[r2SCAN meta-GGA] CoCu2O7Sr2Y (Fmmm, #69): site-averaged Cu spin moment (incl. induced contributions) = 0.63 Bohr magnetons, site-averaged Co spin moment (incl. induced contributions) = 3.95 Bohr magnetons
[r2SCAN meta-GGA] Co2Hf2In (Immm, #71): site-averaged Co spin moment (incl. induced contributions) = 0.77 Bohr magnetons
[r2SCAN+U] ZnCoP2O7 (P-1): site-averaged Co spin moment (incl. induced contributions) = 3 Bohr magnetons
[r2SCAN+U] AsBaCrO6 (P312, #149): site-averaged Cr spin moment (incl. induced contributions) = 1 Bohr magnetons
[r2SCAN meta-GGA] AgCs2F4 (Cmce, #64): site-averaged Ag spin moment (incl. induced contributions) = 1 Bohr magnetons
[r2SCAN meta-GGA] FeHf2P (P21/m, #11): site-averaged Fe spin moment (incl. induced contributions) = 1.56 Bohr magnetons
[r2SCAN meta-GGA] Ag2Cr2S6Si (C2/m, #12): site-averaged Cr spin moment (incl. induced contributions) = 2.92 Bohr magnetons
[r2SCAN meta-GGA] KTlOs2O8 (C2/m): site-averaged Os spin moment (incl. induced contributions) = 1 Bohr magnetons
[r2SCAN meta-GGA] FeMnV6 (Pm-3, #200): site-averaged V spin moment (incl. induced contributions) = 0.41 Bohr magnetons, site-averaged Mn spin moment (incl. induced contributions) = 2.4 Bohr magnetons, site-averaged Fe spin moment (incl. induced contributions) = 1.73 Bohr magnetons
[r2SCAN meta-GGA] Pd7Pt (Fm-3m, #225): site-averaged Pt spin moment (incl. induced contributions) = 0.41 Bohr magnetons
[r2SCAN+rVV10] Br4GdNa (P-1, #2): site-averaged Gd spin moment (incl. induced contributions) = 7 Bohr magnetons
[r2SCAN+U] CrF8In2Sr (P-1, #2): site-averaged Cr spin moment (incl. induced contributions) = 4 Bohr magnetons